Calculated properties

DFT-r2SCAN gives TiFe2BiLa2Ca2KO12 in P-1, no. 2 a density of 5.56 g/cm³ and a cohesive energy of 5.73 eV/atom.

DFT-r2SCAN gives MnSrO4 in P21/c, no. 14 a density of 4.02 g/cm³, an energy above competing phases of 21 meV/atom, a cohesive energy of 4.91 eV/atom and a states at Fermi level of 0.25 per eV per atom.

r2SCAN+rVV10 predicts that Bi6Hf9Te16 in P-3 has a density of 8.14 g/cm³, an energy above competing phases of 45 meV/atom, a cohesive energy of 4.46 eV/atom and a states at Fermi level of 0.28 per eV per atom.

DFT-r2SCAN predicts that Ta2TiScC3N in P4/nmm, no. 129 has a density of 9.57 g/cm³, an energy above competing phases of 45 meV/atom, a cohesive energy of 7.67 eV/atom and a states at Fermi level of 0.22 per eV per atom.

DFT-r2SCAN predicts that Ta3Cd4SbO14 in R-3m, no. 166 has a density of 7.97 g/cm³, an energy above competing phases of -4 meV/atom and a cohesive energy of 5.47 eV/atom.

DFT-r2SCAN gives NiZr2P2 in P63/mmc, no. 194 a density of 6.27 g/cm³, an energy above competing phases of -45 meV/atom, a cohesive energy of 5.98 eV/atom and a states at Fermi level of 0.15 per eV per atom.

DFT-r2SCAN gives PtSrO3 in Pbca, no. 61 a density of 7.87 g/cm³, an energy above competing phases of 12 meV/atom and a cohesive energy of 4.91 eV/atom.

DFT-r2SCAN predicts that Ti4N5 in C2/m, no. 12 has a density of 4.67 g/cm³, an energy above competing phases of 27 meV/atom, a cohesive energy of 6.48 eV/atom and a states at Fermi level of 0.21 per eV per atom.

DFT-r2SCAN predicts that MgSeO4·3H2O in P213, no. 198 has a density of 2.55 g/cm³, an energy above competing phases of 23 meV/atom and a cohesive energy of 3.79 eV/atom.

r2SCAN+rVV10 gives Sn3CdSe7 in R-3, no. 148 a density of 5.81 g/cm³ and a cohesive energy of 3.25 eV/atom.

DFT-r2SCAN gives Al2Ga2Ni11Fe in P4/mmm, no. 123 a density of 8.34 g/cm³, an energy above competing phases of 20 meV/atom, a cohesive energy of 4.63 eV/atom and a states at Fermi level of 0.51 per eV per atom.

DFT-r2SCAN gives Cs4Sc3O6 in P-31m a density of 3.93 g/cm³, an energy above competing phases of 178 meV/atom and a cohesive energy of 4.97 eV/atom.

DFT-r2SCAN gives Pt2K5H2S4O12ICl4 in Cm, no. 8 a density of 3.28 g/cm³, an energy above competing phases of 104 meV/atom and a cohesive energy of 3.85 eV/atom.

DFT-r2SCAN gives Sr2Bi2O7 in Imma a density of 7.03 g/cm³, an energy above competing phases of -58 meV/atom and a cohesive energy of 4.42 eV/atom.

In the lab, MgSe (phase not stated) shows a density of 4.21 g/cm³ and a cohesive energy of 662 kJ/mol, or 3.43 eV per atom (heats of formation). r2SCAN+rVV10 predicts that zinc-blende MgSe in F-43m has a density of 3.29 g/cm³ and a cohesive energy of 3.71 eV/atom.

DFT-r2SCAN gives In4ZnAs4Te in Cc, no. 9 a density of 5.55 g/cm³, an energy above competing phases of 36 meV/atom and a cohesive energy of 2.87 eV/atom.

DFT-r2SCAN predicts that NiCo3Nb6Si2 in R-3m, no. 166 has a density of 8.15 g/cm³, an energy above competing phases of 73 meV/atom, a cohesive energy of 5.92 eV/atom and a states at Fermi level of 0.86 per eV per atom.

DFT-PBEsol gives In3Tl3Au2Ni in P-62m, no. 189 a density of 12.02 g/cm³, an energy above competing phases of 121 meV/atom and a states at Fermi level of 0.51 per eV per atom.

DFT-r2SCAN predicts that SrZnAlF7 in C2/c has a density of 4.50 g/cm³, an energy above competing phases of 21 meV/atom and a cohesive energy of 4.90 eV/atom.

Measurements on SnZr2C (P63/mmc) find a density of 7.2 g/cm³ (theoretical density from lattice parameters). DFT-r2SCAN predicts that SnZr2C MAX phase has a density of 7.19 g/cm³, an energy above competing phases of -17 meV/atom, a cohesive energy of 6.44 eV/atom and a states at Fermi level of 0.39 per eV per atom.

r2SCAN+rVV10 gives SnMgP2 in P-4m2, no. 115 a density of 3.45 g/cm³, an energy above competing phases of 18 meV/atom and a cohesive energy of 3.48 eV/atom.

DFT-r2SCAN gives Zn2Ni4FeB2As in P4/mbm, no. 127 a density of 8.07 g/cm³, an energy above competing phases of 136 meV/atom, a cohesive energy of 4.29 eV/atom and a states at Fermi level of 0.42 per eV per atom.

r2SCAN+rVV10 predicts that Cs2SiTe3 in C2/m, no. 12 has a density of 4.30 g/cm³, an energy above competing phases of -5 meV/atom and a cohesive energy of 3.16 eV/atom.

Measurements on Cs2O2 (Immm) find a density of 4.74 g/cm³ (powder, X-ray density). r2SCAN+rVV10 predicts that Cs2O2 in Immm, no. 71 has a density of 4.86 g/cm³, an energy above competing phases of -88 meV/atom and a cohesive energy of 3.04 eV/atom.

DFT-PBEsol predicts that V2Ti3Si3 in P63/mcm, no. 193 has a density of 4.89 g/cm³, an energy above competing phases of -29 meV/atom and a states at Fermi level of 0.81 per eV per atom.

DFT-r2SCAN predicts that Pt2Cu in P-3m1 has a density of 17.69 g/cm³, an energy above competing phases of 33 meV/atom, a cohesive energy of 5.21 eV/atom and a states at Fermi level of 0.98 per eV per atom.

DFT-r2SCAN gives Th2N2Po in I4/mmm, no. 139 a density of 10.18 g/cm³, an energy above competing phases of -370 meV/atom and a cohesive energy of 6.70 eV/atom.

DFT-r2SCAN gives ordered SrSe0.5S0.5 in R-3m, no. 166 a density of 4.07 g/cm³, an energy above competing phases of 6 meV/atom and a cohesive energy of 4.68 eV/atom.

In experiments on W3Sc2O12 (Pbcn), the density is 4440 kg/m³. DFT-r2SCAN predicts that W3Sc2O12 in P213, no. 198 has a density of 4.18 g/cm³, an energy above competing phases of 6 meV/atom and a cohesive energy of 6.67 eV/atom.

DFT-r2SCAN gives ordered Ba0.5Ca1.5La3Sc2Mg3Ge5H3 in P4mm, no. 99 a density of 4.67 g/cm³, an energy above competing phases of 33 meV/atom, a cohesive energy of 3.84 eV/atom and a states at Fermi level of 0.19 per eV per atom.

DFT-r2SCAN gives SrK6Si4O12 in C2/m, no. 12 a density of 2.78 g/cm³, an energy above competing phases of 47 meV/atom and a cohesive energy of 5.25 eV/atom.

r2SCAN+rVV10 predicts that Na4P2Se6 in P-1, no. 2 has a density of 3.34 g/cm³ and a cohesive energy of 3.14 eV/atom.